Computed values

crystal & case & functional & remark & ²⁷Al Fermi contact coupling A_iso [MHz] & b(²⁷Al) = (A_∥ − A_iso)/2 [MHz] \\
\hline
alpha-Al2O3 & substitutional Ge on the Al site (GeAl), charge -2, spin 1/2, about C3 symmetry, nucleus: Al with 6 O at 1.78 to 2.00 Å, 4.04 Å from the atom with the most spin, mean of 3 alike & PBEsol on HSE06 geometries & this charge is never the stable one; the isotropic part lacks core polarization & 2.88 & 0.38 \\